Calculated properties

DFT-r2SCAN gives SrCaPd₂Sn₄ [Amm2] an elastic modulus c11 of 93.8 GPa, an elastic modulus c12 of 67.5 GPa, an elastic modulus c13 of 30.4 GPa, an elastic modulus c22 of 118 GPa, an elastic modulus c23 of 40.1 GPa and an elastic modulus c33 of 72.8 GPa.

r2SCAN+rVV10 predicts that BaSr2Zn2Ga2 [R-3m] has an occupation n_4p per Ga atom of 3.5 and a mean energy of the filled gallium 4p states measured from the Fermi level of -1.45 eV.

DFT-r2SCAN predicts that ScFeP [Pnma] has a T_C of 1020 K, a mean-field transition temperature T_MF of 1550 K, a Curie–Weiss θ of 1550 K and a magnon bandwidth of 588 meV.

r2SCAN+rVV10 gives GdBiTe₃ [R3m] a volume of 35 Å³/atom.

DFT-HSE06 predicts that Na₂Ti₃Cl₈ [C2/m] has a calculated electronic band gap of 2.6 eV.

r2SCAN+U gives LiPbVCl6 [P312] a ⟨V_Bader⟩(Li) of 3.6 Å3, a ⟨V_Bader⟩(Pb) of 24.5 Å3, a ⟨V_Bader⟩(V) of 9.4 Å3 and a ⟨V_Bader⟩(Cl) of 30.4 Å3.

DFT-r2SCAN gives LaAg8Al4 [I4/mmm] a La-5d N(E_F) per eV per La atom of 1.06, a La-4f N(E_F) per eV per La atom of 0.071, an Ag-4d N(E_F) per eV per Ag atom of 0.053 and an Al-3p N(E_F) per eV per Al atom of 0.37.

r2SCAN+U gives CuSeO4 [P-1] a Néel transition temperature of 8.1 K, a mean-field transition temperature T_MF of 17 K and a Curie–Weiss θ of -4.9 K. Experimentally, CuSeO4 (Pnma) has a Néel temperature of 34 K.